DFT results

r2SCAN+rVV10 predicts that a Eu3As2S8(0001) slab in R-3c (As termination above 3 S) has an outward shift δz of outer As atoms with respect to mid-slab of 0.04 Å.
r2SCAN+U gives a Sr2MnWO6(001) slab in P21/c (half a layer of Sr termination above O) an outward shift δz of outer Sr atoms with respect to mid-slab of -0.42 Å.
r2SCAN predicts that a Li5NBr2(011) slab in Immm (LiBr termination above Li) has an outward shift δz of outer Br atoms with respect to mid-slab of -0.03 Å and an outward shift δz of outer Li atoms with respect to mid-slab of -0.14 Å.
r2SCAN gives a Zn2GeAs3(010) slab in Cc (half a layer of Zn2As2 termination above ZnGeAs2) an outward shift δz of outer As atoms with respect to mid-slab of -0.27 Å and an outward shift δz of outer Zn atoms with respect to mid-slab of -0.47 Å.
r2SCAN gives a Li3In2(01-12) slab in R-3m (half a layer of Li termination above Li and In) an outward shift δz of outer Li atoms with respect to mid-slab of -0.37 Å.
r2SCAN gives a Hf2ZrN2(01-15) slab in R-3m (Hf termination above N) an outward shift δz of outer Hf atoms with respect to mid-slab of -0.10 Å.
r2SCAN+rVV10 gives a PbS3(100) slab in P21/m (Pb termination above S) an outward shift δz of outer Pb atoms with respect to mid-slab of -0.10 Å.
r2SCAN gives the (110) surface of Ti4CN3 in Pm-3m (ending in half a plane of Ti2N2 over Ti2CN) an outward shift δz of outer Ti atoms with respect to mid-slab of -0.22 Å and an outward shift δz of outer N atoms with respect to mid-slab of -0.09 Å.
r2SCAN gives a MgCuAs(100) slab in P4/nmm (MgCuAs termination above MgCuAs) an outward shift δz of outer Mg atoms with respect to mid-slab of -0.18 Å, an outward shift δz of outer Cu atoms with respect to mid-slab of -0.23 Å and an outward shift δz of outer As atoms with respect to mid-slab of 0.12 Å.
r2SCAN predicts that an IrPdB(210) slab in Fdd2 (Ir2B2 termination above Pd) has an outward shift δz of outer B atoms with respect to mid-slab of -0.25 Å.
r2SCAN predicts that a HoSe2(111) slab in P4/nmm (Ho termination above Se) has an outward shift δz of outer Ho atoms with respect to mid-slab of -0.36 Å.
r2SCAN+rVV10 predicts that a Rb3SmP2S8(10-2) slab in P21 (Rb termination above 2 S, S (out of PS2), Rb, PS (out of PS2) and P) has an outward shift δz of outer Rb atoms with respect to mid-slab of -0.26 Å.
r2SCAN predicts that a TiPt5Ga(101) slab in P4/mmm (half a layer of Pt termination above Pt and Pt) has an outward shift δz of outer Pt atoms with respect to mid-slab of -0.20 Å.
r2SCAN predicts that a D8₈ Mn5Si3(10-11) slab (half a layer of Mn termination above MnSi, MnSi, MnSi, 2 Mn and MnSi) has an outward shift δz of outer Mn atoms with respect to mid-slab of -0.28 Å.
r2SCAN gives a Ni8Ir(110) slab in I4/mmm (3 Ni termination above Ni2Ir) an outward shift δz of outer Ni atoms with respect to mid-slab of -0.07 Å.
r2SCAN+rVV10 gives the (100) surface of Sb2S3 in C2/m (ending in S over SbS) an outward shift δz of outer S atoms with respect to mid-slab of -0.07 Å.
r2SCAN predicts that the (11-1) surface of Ti5S8 in C2/m (ending in 2 S over 2 Ti) has an outward shift δz of outer S atoms with respect to mid-slab of 0.06 Å.
r2SCAN gives a CsCl-type GdCu(110) slab (GdCu termination above GdCu) an outward shift δz of outer Gd atoms with respect to mid-slab of 0.08 Å and an outward shift δz of outer Cu atoms with respect to mid-slab of -0.31 Å.
r2SCAN gives a Zr5Ga2C3(01-12) slab in R-3m (Ga termination above Zr, Zr, C and ZrC) an outward shift δz of outer Ga atoms with respect to mid-slab of -0.80 Å.
r2SCAN predicts that a La2NCl3(010) slab in Ibam (Cl termination above La) has an outward shift δz of outer Cl atoms with respect to mid-slab of 0.02 Å.
r2SCAN predicts that a LaCuTeS(010) slab in P21/c (S termination above Cu) has an outward shift δz of outer S atoms with respect to mid-slab of -0.16 Å.
r2SCAN predicts that a Ba2ZnF6(110) slab in Cmce (F termination above Ba) has an outward shift δz of outer F atoms with respect to mid-slab of -0.28 Å.
r2SCAN predicts that the (31-2) surface of Tb4N2Se3 in C2/m (ending in N over Tb4Se3) has an outward shift δz of outer N atoms with respect to mid-slab of -0.35 Å.
r2SCAN+U+rVV10 predicts that a CsTi2Cl7(001) slab in P21/m (CsCl3 termination above Ti2Cl) has an outward shift δz of outer Cl atoms with respect to mid-slab of 0.05 Å and an outward shift δz of outer Cs atoms with respect to mid-slab of -0.26 Å.
r2SCAN gives a ZrCuSiAs-type LaZnAsO(102) slab in P4/nmm (ZnO termination above As) an outward shift δz of outer O atoms with respect to mid-slab of -0.09 Å and an outward shift δz of outer Zn atoms with respect to mid-slab of -0.32 Å.
r2SCAN+rVV10 gives a GeVTe6(20-1) slab in C2/m (Te termination above Te and Te) an outward shift δz of outer Te atoms with respect to mid-slab of 0.02 Å.
r2SCAN predicts that the (010) surface of Na2Cu5Si4O14 in P-1 (ending in Cu over CuO) has an outward shift δz of outer Cu atoms with respect to mid-slab of -0.52 Å.
r2SCAN predicts that the (10-10) surface of TiNiGa in P-62m (ending in half a plane of TiNiGa over Ga) has an outward shift δz of outer Ti atoms with respect to mid-slab of -0.26 Å, an outward shift δz of outer Ni atoms with respect to mid-slab of -0.23 Å and an outward shift δz of outer Ga atoms with respect to mid-slab of 0.24 Å.
r2SCAN+rVV10 predicts that the (001) surface of Y5Bi4Se in I4/m (ending in Y5Bi4Se over Y5Bi4Se) has an outward shift δz of outer Se atoms with respect to mid-slab of -0.16 Å, an outward shift δz of outer Y atoms with respect to mid-slab of -0.20 Å and an outward shift δz of outer Bi atoms with respect to mid-slab of 0.24 Å.
r2SCAN predicts that a pyrite-type nickel diphosphide(111) slab (3 P termination above P) has an outward shift δz of outer P atoms with respect to mid-slab of -0.45 Å.
r2SCAN predicts that a ScPd(111) slab in Pm-3m (half a layer of Pd termination above Sc) has an outward shift δz of outer Pd atoms with respect to mid-slab of -0.42 Å.
r2SCAN+rVV10 gives a hexagonal antiperovskite Ba3SbN(11-20) slab (Ba termination above BaSbN) an outward shift δz of outer Ba atoms with respect to mid-slab of -0.23 Å.